{"formula": "Sr4Ni3PdIn4", "sg": "Pm", "case": "-1% biaxial strain in the (010) plane", "xc": "r2SCAN", "cell volume per atom [Å^3/atom]": 23}
{"formula": "triclinic Gd₂Co₂B₃C", "sg": "P1, No. 1", "case": "pressurized to 3 GPa", "xc": "MACE-MPA-0 (machine-learned potential)", "cell volume per atom [Å^3/atom]": 13}
{"formula": "rhombohedral ordered Hf₀.₅Ti₀.₅NiSi", "sg": "R3m, No. 160", "case": "(0001)-plane biaxial strain: -1.5%", "xc": "TM", "cell volume per atom [Å^3/atom]": 15}
{"formula": "tetragonal KMg₄PAs₂", "sg": "P4/mmm, No. 123", "case": "pressurized to 3 GPa", "xc": "HSE06", "calculated minimum direct band gap [eV]": 1.660, "reciprocal of the direction-averaged inverse hole effective mass [m_e]": 0.549}